Calculated properties

Calculations on CsKNaUCl₆ (F4̄3m, no. 216) with PBEsol (remark: doubtful: the cell and its end members may not have kept one structure) yield a mixing energy relative to Cs₂NaUCl₆ and K₂NaUCl₆ in the Fm3̄m structure of 0.420 meV/atom.